First-principles data

| formula | symmetry | case | functional | remark | result |
|---|---|---|---|---|---|
| reaction RuCp2* → Ru(Cp)* + (Cp)* on Al-terminated RuAl(100) precovered with 3.1 CH3CH(CH2)CH3 per nm² | - | periodic surface cell of 1.61 square nanometres | rev-vdW-DF2 | this method missed its lab check on clean surfaces' barriers; DFT didn't follow the whole path; the clean surface's value is doubtful | E<sub>TS</sub>(covered) − E<sub>TS</sub>(clean), both relative to the gas phase 1.02 eV |
| B2 Hf1 | P6/mmm | vacancy-assisted Be migration, substituting for Hf, as a complex with a vacant Hf site | RPBE on r2SCAN geometries | not checked against measurements; may not be converged with the cell's size | vacancy–solute binding energy, positive for attraction 0.21 eV |
| reaction Al(N(CH3)2)I2* → Al(N(CH3)2)I* + I* on Al-terminated D023-ZrAl3(110) | - | - | r2SCAN+rVV10//rev-vdW-DF2 | the same calculation in rev-vdW-DF2 missed its lab check; no saddle was found on the path; the top lies below the separated reactants or products | E<sub>max</sub>(proposed path) − E(adsorbed reactant) -0.05 eV; apparent activation energy along the proposed path, relative to the reactant in the gas phase -3.01 eV |
| C1 W2 | P-31m | Cd in solid solution, chemical potentials bounded by the elemental phases or spontaneous vacancy formation, competing compounds not considered | PBEsol on r2SCAN geometries | the same calculation in r2SCAN missed its lab check | W-rich equilibrium activation enthalpy of diffusion via V_W, with its most stable site as the zero of energy 4.90 eV; equilibrium activation energy for diffusion by the W vacancy mechanism, relative to its most stable site (C-rich limit) 4.80 eV |
| zinc-blende CdTe | F-43m | I-on-Te substitution (ITe), charge +1, atom: Te with 4 Cd at 2.79 to 2.86 Å, 4.7 Å from the defect | PBEsol ΔSCF on r2SCAN geometries | such values missed their lab check, which had only other elements | Te 3d core-level shift (CLS) referenced to the ideal bulk crystal 0.29 eV |
| aqueous [Cu(C5H10NO2S)(H2O)2] | - | distorted tetrahedral, singlet, ligand bound by 1 amine N and 1 thioether S; ligand, in any protonation state: L-methioninate | ωB97M-V/SMD//B3LYP-D4 with no outer waters | - | Cu–N(amine) Wiberg bond index 0.14; Wiberg bond order from Cu to the ligand's thioether S 0.25; Cu–O<sub>w</sub> Wiberg bond index (min) 0.07; max. WBI(Cu–OH2) 0.11 |
| short-circuited TiN(111)/Hf<sub>0.5</sub>Zr<sub>0.5</sub>O<sub>2</sub>(001)/TiN(111) capacitor with a polar Pca2_1 film and Ti-terminated electrodes | - | 8 cation planes thick, ordered alloy, at +1% biaxial strain, rock-salt TiN strained to fit the film, abrupt single-domain model, polarization counted from cubic fluorite, at the interface that the polarization points away from | r2SCAN+rVV10 | not checked against measurements | number of contacts per unit area between film O and electrode Ti atoms 22.3 per nm²; shortest contact distance between film O and electrode Ti atoms 2.08 Å; average O(film)–Ti(electrode) contact distance 2.16 Å; number of contacts per unit area between film Zr and electrode Ti atoms 12.4 per nm²; shortest contact distance between film Zr and electrode Ti atoms 2.89 Å; average Zr(film)–Ti(electrode) contact distance 3.39 Å |
| surface reaction N<sub>2</sub>H<sub>4</sub>* → NH<sub>2</sub>NH* + H* over Rh(211) in the presence of 1.7 adsorbed acac groups per nm² | - | 1.78 nm² cell, acac: acetylacetonate | rev-vdW-DF2 | this method missed its lab check on clean surfaces' barriers; the clean surface's cell may differ in width | E<sub>TS</sub>(covered) − E<sub>TS</sub>(clean), both relative to the gas phase 0.08 eV |
| amorphous InGaZnO<sub>4</sub> slab bearing 6.9 OH per square nanometer of surface | - | band of the bend of OH bonded to Ga and In (the 2nd highest in wavenumber of 3 such; one mode per cell) at the reacting site after the step O-H* + O-AlCl2* → (O)2AlCl* + HCl (earlier: AlCl3 monomer binds at O-H and loses Cl as HCl), slab model with a cell area of 1.2 nm² | r2SCAN+rVV10 | not checked against measurements; one small patch, and a learned potential made the glass; other bonds also changed, which the equation doesn't show; the product may have lower forms | IR band intensity per simulation cell (electric field along the surface normal) 1.4 km/mol |
| Ga1 P1 | F-43m | Ga PKA, primary knock-on atom with 4 bonds to P, initial velocity along [-1 1 0.2], 43° from head-on with a bonded neighbor, aimed 0.5 Å wide of the Ga atom 3.8 Å ahead, 144-atom system at 0 K | r2SCAN molecular dynamics | - | maximum kinetic energy of any atom other than the PKA at a recoil energy of 6.91 eV 1.4 eV; maximum kinetic energy of any atom other than the PKA at a recoil energy of 8.29 eV 1.8 eV; maximum kinetic energy of any atom other than the PKA at a recoil energy of 9.95 eV 2.2 eV; maximum kinetic energy of any atom other than the PKA at a recoil energy of 11.9 eV 2.5 eV; maximum kinetic energy of any atom other than the PKA at a recoil energy of 13.1 eV 1.6 eV; maximum kinetic energy of any atom other than the PKA at a recoil energy of 14.3 eV 1.7 eV |
| Ru(0001), with a quarter layer of O in hcp hollows (2×2) | - | C atom (bonded to 3 H and C; one of 2 alike) of intact adsorbed HNEt2, coverage 0.99 per nm² | r2SCAN ΔSCF on r2SCAN+rVV10 geometries | not checked against measurements; the hole is probably overscreened in this small cell | core-level C 1s binding-energy shift (relative to C bonded to 3 H and C in gaseous HNEt2, after adding the adsorbate-free surface's work function) -0.71 eV; final-state (screening) part of the C 1s shift (relative to C bonded to 3 H and C in gaseous HNEt2, after adding the adsorbate-free surface's work function) -1.90 eV |
| α-cristobalite SiO2(101) with 4.9 single silanols per nm² | - | band of the Hf-C stretch of CH3 bonded to Hf (mixed with the torsion of OH bonded to Si; one mode per cell) at the reacting site after the step O-H* + Hf(MeCp)2Me(OMe) → O-Hf(MeCp)2Me* + MeOH, 1.6 nm² cell | DFT (PBEsol) | not checked against measurements; the product may have lower forms; rough, from few k-points | IR intensity per cell summed over both in-plane directions 36 km/mol |
| bixbyite In<sub>2</sub>O<sub>3</sub> | - | complex of a Sn-on-In substitution and a Zn-on-In substitution (SnIn–ZnIn), charge +1, spin 1/2, on the In site with 6 O at a mean 2.19 Å and the In site with 6 O at a mean 2.19 Å, about C1 symmetry, nucleus: O with 3 In at 2.17 to 2.27 Å, with the most spin | r2SCAN on HSE06 geometries | a lower, rearranged state exists | ¹⁷O quadrupole coupling constant -10.5 MHz; Voronoi spin population of the atom 0.698 electrons |
| clean m-HfO<sub>2</sub>(-111) | - | F atom (bonded to Hf of the surface) of reacted ClF3 (split into ClF (on O) and 2 × F (on Hf)), surface coverage 0.76 nm⁻² | PBEsol ΔSCF on r2SCAN+rVV10 geometries | not checked against measurements; other products may be lower | F 1s core-level shift vs. the mean of the 3 F atoms bonded to Cl in gas-phase ClF<sub>3</sub> -3.36 eV |
| cleavage by aqueous HF of the Mo–N bond in a MoO<sub>2</sub>(OH)-NHMoO<sub>2</sub>OH cluster modeling the oxidized surface of molybdenum nitride | - | with 3 extra explicit water molecules and 1 M etchant, route where the new group first attaches to the metal | LC-ωPBE-D3(BJ)/SMD//B3LYP-D4 | this method missed its lab check; includes the metal's uptake of water; the metal may hold too few waters; forms with a further bridge, which can be much lower, were left out | free energy of the pre-reaction complex with respect to the isolated reactants at 25 °C -6.4 kJ mol⁻¹; ΔG<sub>TS1</sub> referenced to the separate reactants (Mo–F bond making and H transfer, T = 25 °C) -0.5 kJ mol⁻¹; Gibbs free energy change from the separated reactants to the bond-intact intermediate bearing a new non-water ligand on the metal center at 25 °C -44.6 kJ mol⁻¹; Gibbs free energy of TS2 (Mo–N bond cleavage) relative to the separated reactants at 25 °C -20.7 kJ mol⁻¹; Gibbs free energy change from the separated reactants to the product complex at 25 °C -95.2 kJ mol⁻¹ |
| aqueous conversion of [Fe(C2H4NO2)3] (distorted octahedral, sextet, ligand bound by 3 amine N and 3 carboxyl O) to [Fe(C2H4NO2)3] (octahedral, doublet, ligand bound by 3 amine N and 3 carboxyl O) | - | ligand, in any protonation state: glycinate | r2SCAN-D4/SMD//B3LYP-D4 with no outer waters | not checked against measurements | standard free energy change ΔG° at 25 °C 13.7 kJ mol⁻¹ |